Computed values

Calculations on the reaction Ru(EtCp)2(g) + 14 HCOOH(g) → Ru(s) + 28 CO(g) + 23 H2(g) with RPBE//rev-vdW-DF2 (remark: this method missed its lab check, putting depositions too far uphill) yield a reaction energy (electronic) of 30.22 eV, a ΔG<sub>rxn</sub> (200 °C, each gas at 1 bar) of 0.27 eV, a ΔG<sub>rxn</sub> (300 °C, each gas at 1 bar) of -4.72 eV and a ΔG<sub>rxn</sub> (400 °C, each gas at 1 bar) of -9.74 eV.

Calculations on deposition of solid Mo from gaseous Mo(CH<sub>2</sub>CHCHCH<sub>2</sub>)<sub>3</sub> and HCOOH by Mo(CH<sub>2</sub>CHCHCH<sub>2</sub>)<sub>3</sub> + 12 HCOOH → Mo + 24 CO + 21 H<sub>2</sub>, with all other species gaseous with rev-vdW-DF2 (remark: this method missed its lab check, putting depositions too far uphill) yield a reaction energy (electronic) of 28.51 eV, a ΔG<sub>rxn</sub> (200 °C, each gas at 1 bar) of 1.95 eV, a ΔG<sub>rxn</sub> (300 °C, each gas at 1 bar) of -2.47 eV and a ΔG<sub>rxn</sub> (400 °C, each gas at 1 bar) of -6.93 eV.

With r²SCAN+rVV10//rev-vdW-DF2, we obtain for the reaction 1/2 [RhCl(CO)2]2(g) + 1/2 H2O(g) → Rh(s) + 1/2 CO2(g) + 3/2 CO(g) + HCl(g) (remark: this method missed its lab check, putting depositions too far uphill) a reaction energy (electronic) of 1.38 eV, a ΔG<sub>rxn</sub> (200 °C, each gas at 1 bar) of -0.05 eV, a ΔG<sub>rxn</sub> (300 °C, each gas at 1 bar) of -0.31 eV and a ΔG<sub>rxn</sub> (400 °C, each gas at 1 bar) of -0.57 eV.

Calculations on the reaction Ir(C2H4)2Cp(g) + 20 N2O(g) → Ir(s) + 9 CO2(g) + 9/2 H2(g) + 20 N2(g) + 2 H2O(g) with rev-vdW-DF2 (remark: this method missed its lab check, putting depositions too far uphill) yield a reaction energy (electronic) of -46.98 eV, a ΔG<sub>rxn</sub> (200 °C, each gas at 1 bar) of -58.39 eV, a ΔG<sub>rxn</sub> (300 °C, each gas at 1 bar) of -60.43 eV and a ΔG<sub>rxn</sub> (400 °C, each gas at 1 bar) of -62.51 eV.